Simulation summary

When the Mg-N pair (Mg$_{Ti}$–N$_{O}$) in anatase (TiO$_{2}$) (charge 0, spin 1/2, about Cs symmetry, nucleus: Ti with 5 O at 1.85 to 2.11 Å and 1 N at 1.95 Å, 1.95 Å from the atom with the most spin) is calculated with r²SCAN on HSE06 geometries, the C$_{Q}$(⁴⁷Ti) is 26.5 MHz and the net spin within the atom's Voronoi cell is -0.023 electrons.